Calculated properties

RbGdSe₂ [R3̄m, No. 166] by r2SCAN+rVV10 -> square root of the c-axis mean-square displacement (MSD) of Rb at 298 K 0.114 angstrom, root-mean-square displacement of rubidium perpendicular to the c axis at 298 K 0.132 angstrom, square root of the c-axis mean-square displacement (MSD) of Gd at 298 K 0.101 angstrom, root-mean-square displacement of gadolinium perpendicular to the c axis at 298 K 0.085 angstrom, square root of the c-axis mean-square displacement (MSD) of Se at 298 K 0.097 angstrom, root-mean-square displacement of selenium perpendicular to the c axis at 298 K 0.093 angstrom
LiPdAlF₆ [P3̄1c, No. 163] by DFT-r2SCAN -> square root of the c-axis mean-square displacement (MSD) of Li at 298 K 0.135 angstrom, root-mean-square displacement of lithium perpendicular to the c axis at 298 K 0.104 angstrom, square root of the c-axis mean-square displacement (MSD) of Pd at 298 K 0.070 angstrom, root-mean-square displacement of palladium perpendicular to the c axis at 298 K 0.074 angstrom, square root of the c-axis mean-square displacement (MSD) of Al at 298 K 0.079 angstrom, root-mean-square displacement of aluminum perpendicular to the c axis at 298 K 0.073 angstrom